Computed values

the metathesis reaction WH2Cl3 + AlH3 → WH3Cl2 + AlH2Cl in the gas phase was studied in CCSD(T)//ωB97X-D3(BJ) (remark: not checked against measurements; a structure keeps a stray imaginary mode; strong spin-orbit coupling is left out), where its reaction enthalpy at 298 K equals -59.1 kJ/mol.